DFT results

Formula & Symmetry & Case & Theory & Result \\
\hline
HgB$_{2}$SnO$_{6}$ & R$\bar{3}$ & - & r²SCAN & bulk modulus 145 GPa \\
SrWO$_{4}$ (strontium tungsten oxide) & - & film, in (010) orientation,, thickness ≈ 12 Å, indices referred to the ordered cell, S substituted for the outermost O & WC & ionization potential 6.26 eV \\